DFT results

- NbSSe in Cm, No. 8: r²SCAN (remark: doubtful: it includes the strain energy of another functional's geometry) formation energy per atom -1.08 eV atom⁻¹